α-cristobalite SiO2(101) with 4.9 single silanols per nm², reaction O-SiH(NMe2)2* + O3 → O-Si(NMe2)2(OOOH)* (oxidant's insertion; following O-H* + SiH(NMe2)3 → O-SiH(NMe2)2* + HNMe2; the grafted Si is bonded to one O of the surface), 1.63 nm² cell
functional: rev-vdW-DF2//r²SCAN+rVV10
remark: not checked against measurements
E_ads before reaction (negative = bound): -0.61 eV
reaction energy ΔE, separated reactants → product: -3.39 eV
best-site reaction energy, separated reactants to product (best of the sites found): -3.43 eV

Si(111) capped by a monolayer of H, one on each topmost Si, etch step (*Si)3SiH + H2O(g) → (*Si)3Si(OH) + H2(g) (H2O replacing H), lateral cell area of 1.15 nm²
functional: RPBE//r²SCAN+rVV10
remark: not checked against measurements
E_ads before reaction (negative = bound): 0.05 eV
reaction energy from the separated reactants to the separated products: -0.38 eV
E(adsorbed products) − E(separated reactants): -0.38 eV
desorption energy of the product molecule: 0.01 eV